Computed values

quartz (SiO2) [P3221, trigonal], B replacing Si next to B replacing Si (BSi–BSi), charge -1, C1 symmetry, local vibrational mode: the 3rd highest of 3, shared by the defect's B and B, in a phonon gap | r²SCAN (remark: may lie within the host's longitudinal optical band) | modal KE fraction on the defect B with the smaller d_min(B–O): 0.33 | proportion of the vibrational mode's kinetic energy carried by the defect B with the larger separation from its closest O: 0.19 | kinetic energy fraction of the mode localized on a Si atom near the defect: 0.09 | fraction of the mode's kinetic energy on one O atom 1.46 Å from the defect B atom: 0.04 | fraction of the mode's kinetic energy on one O atom 1.43 Å from the defect B atom: 0.03 | angle of the mode eigenvector to the c axis at the defect boron atom lying closer to its nearest oxygen neighbour: 55 degrees
4H-SiC [P63mc], Be on Si's site next to interstitial H, 4H polytype, charge -1, nearly C3v symmetry, local vibrational mode: the 4th highest of 4, in a phonon gap | r²SCAN | fraction of the mode's kinetic energy on a C atom 1.79 Å from the defect's Be atom (smaller fraction of 2 such atoms): 0.02
Si, substitutional Zn atom next to interstitial F (Zn_Si–F_i), charge +1, C1 symmetry, local vibrational mode: the only one, mainly a stretch of Si-F | r²SCAN | fractional contribution of the defect's fluorine atom to the kinetic energy of the mode: 0.64 | mode KE fraction on one Si (1.64 Å from defect F): 0.36 | angular deviation from ⟨111⟩ of the motion of the fluorine atom in the defect: 5 degrees
monoclinic HfO2 [P21/c], Si on Hf's site next to interstitial N, charge +1, C1 symmetry, local vibrational mode: the highest of 4 | r²SCAN | fractional contribution of the defect's nitrogen atom to the kinetic energy of the mode: 0.54 | fraction of the mode's kinetic energy on one O atom 1.42 Å from the defect N atom: 0.31 | fractional contribution of the defect's silicon atom to the kinetic energy of the mode: 0.06 | fraction of the mode's kinetic energy on one O atom 1.49 Å from the defect N atom: 0.06